Simulation summary

| compound | symmetry | functional | hole effective mass in the ab plane [m₀] | c-axis hole effective mass [m₀] |
|---|---|---|---|---|
| Rb4DyHo3Se8 | R-3m, rhombohedral | r2SCAN+rVV10 | 0.49 | 3.5 |